Calculated properties

Crystal & Space group & experiment & Functional & Remark & Energy of formation [eV/atom] \\
\hline
Co$_2$AuSn$_4$ & R$\bar{3}$m, #166 & - & PBEsol & - & -0.2 \\
Pb$_3$S$_2$Se & Immm, #71 & - & optPBE-vdW & doubtful: it includes the strain energy of another functional's geometry & -0.7 \\
Co3PdNi & Cmcm & - & LDA & doubtful: it includes the strain energy of another functional's geometry & 0.1 \\
monoclinic HfO2 & P21/c & formation enthalpy = -1140 kJ/mol (monoclinic, 298 K) & PBEsol & - & -3.6 \\
Ti$_2$O$_3$ & Pbcn, #60 & Ti2O3 (R-3c): formation enthalpy = -1521.9 kJ/mol, or -3.1547 eV/atom & r2SCAN & doubtful: a missing or small moment may come from starting with too little spin, or none & -3.1 \\
hexagonal perovskite Ba$_5$Ta$_4$O$_{15}$ & - & - & mBEEF & doubtful: it includes the strain energy of another functional's geometry & -3.3 \\
half-Heusler ZrIrAs & - & - & r2SCAN+SOC & doubtful: it includes the strain energy of another functional's geometry & -1.1 \\
Ag4PtCu3 & C2/m & - & vdW-DF2 & doubtful: it includes the strain energy of another functional's geometry & 0.2 \\
HfZr3Pd2 & P4mm & - & r2SCAN+rVV10 & doubtful: it includes the strain energy of another functional's geometry & -0.5 \\
Hf$_3$AlN & Cmcm, #63 & - & HSE06 & - & -1.0 \\
Sr$_4$Sb$_2$N & I4/mmm, #139 & - & r2SCAN+SOC & doubtful: it includes the strain energy of another functional's geometry & -1.1 \\
Sc$_5$GeSe$_2$S$_3$ & C2/m, #12 & - & r2SCAN+SOC & - & -1.9 \\
FeCoPtNi & I-4m2 & - & PET-OMat-S (machine-learned potential) & - & -0.1 \\
HfAu$_4$Hg & C2/m, #12 & - & AM05 & - & -0.4 \\
Cs3NaTe4 & Immm & - & PBEsol+D3 & doubtful: it includes the strain energy of another functional's geometry & -0.8 \\
Pt6Cu5Al & Cmmm & - & MACE-MPA-0 (machine-learned potential) & - & -0.3 \\